When Cd3PbS4 in Pm (ε_biax = +2.25% in the (001) plane) is calculated with LAK, the directionally averaged hole effective mass (harmonic mean) is 0.905 m_0, the energy relative to the unstrained structure is 5.290 meV atom⁻¹ and the mean in-plane stress σ_∥ (positive = tensile) is 1.313 GPa.

When Ru3MnHf2 in R-3m is calculated with PBEsol, the net magnetization is 0.31 μ_B/atom.

We ran HSE06+BSE on lutetium trichloride in P6_3/m (remark: doubtful) and found that its binding energy of the lowest zero-momentum exciton is 0.666 eV and its RI at 589 nm (incl. excitons) is 2.087.

When ordered Hf0.5Zr0.5IrCoCd in P-4m2 is calculated with HSE06, the volume per atom is 15.9 A^3/atom.

We ran PET-OMat-S (machine-learned potential) on Ti5W4 in P-3m1 (remark: without LO-TO splitting) and found that its maximum zone-center phonon frequency (no LO-TO splitting) is 236 cm-1.

When Co5Al in Amm2 (no spin) is calculated with PBEsol (remark: doubtful), the c lattice constant is 12.69 Å.

When Pb2MgCaP4 in Ama2 is calculated with MACE-MPA-0 (machine-learned potential), the volume per atom is 29.5 A^3/atom.

We ran BEEF-vdW on Mg3Ni6V2Ta in Cmmm and found that its volume per atom is 13.6 A^3/atom.